| crystal | symmetry | system | theory | remark | formation energy E_f [eV] |
|---|---|---|---|---|---|
| Zr5ZnSb3 | P6_3/mcm | neutral Zr on the Zn site, 36-atom cell, from the pure elements | MACE-MPA-0 (machine-learned potential) | - | 2.44 |
| Ti3CoPd2 | P4/mmm | neutral Ti on the Pd site, 24-atom cell, from the pure elements | DFT (r2SCAN) | doubtful: it relaxed to a cell whose proportions differ from the given one's by over 8% | 1.45 |
| Cd3ZnSTe3 | R3m | neutral Te interstitial, 32-atom cell, from the pure elements | r2SCAN+D3(BJ)-ATM+SOC | doubtful: it includes the strain energy of another functional's geometry | 1.50 |
| InAlPAs | Cm | neutral In on the Al site (next to 1 As and 3 P), 36-atom cell, from the pure elements | SevenNet-0 (machine-learned potential) | - | 0.67 |